Simulation summary

Co4Fe4Pd3PtNi4 (C2/m, monoclinic) was studied in HSE06 (remark: doubtful: it includes the strain energy of another functional's geometry), where its energy of mixing ΔE_mix (reference states: CoFePdNi and CoFePtNi, both in space group P2/m) equals -17.88 meV atom⁻¹.